Computed values

When SrO₂ in No. 139 is calculated with DFT (r2SCAN), the highest LO frequency of the IR-active modes is 401 cm⁻¹.